Calculated properties

| Crystal | Space group | System | Theory | Volume [Å³ per atom] |
|---|---|---|---|---|
| As1 Br1 Na1 Y1 | R3m | - | r²SCAN | 27 |
| Mg1 O6 Zn5 | P3m1 | -3% (10-10) biaxial strain | rigid-ion Morse (force field) | 11 |